Task: estimate the DFT (r2SCAN) result for the (001) facet of tetragonal TiTa2B2 (P4/mbm) (slab: large).
Answer: E_ad of F using r²SCAN -2.576 eV

Q: What does DFT (r2SCAN) give for the (12-31) facet of hexagonal Zr2Ni12P7 (P-6)?
A: The E_ad of F using r²SCAN is -1.831 eV.

Q: What does DFT (r2SCAN) give for the (100) facet of rocksalt zirconium monocarbide?
A: The E_ad of F using r²SCAN is -0.818 eV.

Q: What does DFT (r2SCAN) give for the (10-10) surface of Zr4SiC3 (P63/mmc)?
A: The E_ad of F using r²SCAN is -2.617 eV.